Calculated properties

According to DLPNO-CCSD(T)/CBS//B3LYP-D4 plus ωB97M-V/SMD solvation, the splitting of the Si-H bond of the SiGe model compound SiH(GeH$_3$)(OH)-H by the F⁻ anion in water (3 further explicit waters, etchant at 1 mol/L, associative path) (remark: this method missed its lab check; the change with temperature is unreliable; rough, as its top isn't a saddle) has a common logarithm of the transition-state theory (TST) rate per bond per second in 1 molar etchant at 80 °C of -2.6. At the transition-state theory on PBEsol with r²SCAN+rVV10's prefactor level, a single W adatom on Mo(110) with Pb in a quarter of its top layer (remark: not checked against measurements; the adatom is metastable, as it's lower once it enters or rearranges the surface; the added element's arrangement is assumed) shows a per-path rate constant for hopping in the lowest-barrier direction at 25 °C of 1.6e-20 s⁻¹, a per-path rate constant for hopping in the lowest-barrier direction at 100 °C of 4.9e-14 s⁻¹, a per-path rate constant for hopping in the lowest-barrier direction at 250 °C of 1.2e-06 s⁻¹ and a per-path rate constant for hopping in the lowest-barrier direction at 400 °C of 0.015 s⁻¹. At the hybrid DFT (HSE06) level, Ni substituting for Al ($\mathrm{Ni_{Al}}$) in alpha-Al$_2$O$_3$ (charge 0, spin 1/2, about C1 symmetry, nucleus: Ni with 6 O at 1.87 to 2.01 Å, part of the defect and with the most spin) (remark: transition-metal guests' couplings missed their lab check; much of the isotropic part may be the PAW potential's error; the orbital term is left out, and may be large) shows a smallest-magnitude principal value of the ⁶¹Ni hyperfine tensor of -22.0 MHz, a ⁶¹Ni principal hyperfine coupling constant of intermediate magnitude of 24.2 MHz, a ⁶¹Ni principal hyperfine coupling constant (largest in magnitude) of 227 MHz and a core spin-polarization part of the ⁶¹Ni Fermi contact interaction of 86.8 MHz. According to rev-vdW-DF2, H loss from SiH$_2$Cl$_2$* to give SiHCl$_2$* and H* on the Si-terminated (111) facet of CoSi$_2$ already carrying 5.4 Co adatoms per nm² (1.12 nm² cell) (remark: this method missed its lab check on clean surfaces' barriers; it binds differently on the clean surface; the clean surface's value is doubtful) has a transition-state destabilization relative to the clean surface, both energies referenced to the gas (positive = less stable) of -2.39 eV.